Si2CGe (P-4m2) by SG4 => ΔEf 0.24 eV atom⁻¹
CuAlCOCl4 (P-1), ε_[100] = +1%, uniaxial by ωB97X (remark: doubtful: the cell may not be fully relaxed) => calculated Eg (direct) 10.85 eV
BeCdSn2As4 (I-4) by DFT (PBEsol) => wavenumber of the lowest-lying optical phonon at the Brillouin zone centre (negative if imaginary) 57.39 cm⁻¹
LiAg3ZrSe4 (P-43m) by LDA+U => calculated Eg (direct) 1.369 eV
Pb2SiGe3 (Cm), at 2 GPa by DFT (PBEsol) => DOS within ~0.2 eV of EF 0.101 states/eV per atom
Sc2ZnGeN4 (I-4), (110)-plane biaxial strain: +2.4%, cell clamped out of plane by HSE06 hybrid DFT => calculated Eg (direct) 4.025 eV
CsK2LaI6 (R3) by HSE06 hybrid DFT => volume per atom 54.4 Å3/atom
VTi3C4 (I4/mmm) by HSE06 hybrid DFT => bulk modulus B 294 GPa
MgZn4SeTe4 (Imm2), on the lattice of CdZn4SeTe4 by DD-r2SCANH+SOC => calculated Eg (direct) 2.394 eV
Al4P3As (R3m), at 4 GPa by HSE06 hybrid DFT => calculated Eg (direct) 2.972 eV
Ga2NAs (P3m1), +1.5% isotropic strain within the (11-20) plane by r2SCAN meta-GGA => wavenumber of the lowest-lying optical phonon at the Brillouin zone centre (negative if imaginary) 54.28 cm⁻¹
zinc-blende BeSe (F-43m), +1.6% biaxial strain in the (110) plane by DFT (PBEsol) => volume per atom 17.3 Å3/atom